Calculated properties

PET-OMat-S (machine-learned potential) run on BaAgGa3 (1 0 0) in I4mm, d_slab = 9.0 Å finished: surface energy = 0.57 J/m²
DFT-r2SCAN run on NbMo2Se4Te2, Cr replacing Mo (Cr_{Mo}) (next to 6 Se) in a sheet, substitution level 1/6 (remark: doubtful: the cells may differ in a second way, such as a distortion that only some of them made, so their differences needn't come from the stated change) finished: density of states within about 0.4 eV of the Fermi level = 0.489 states/eV per atom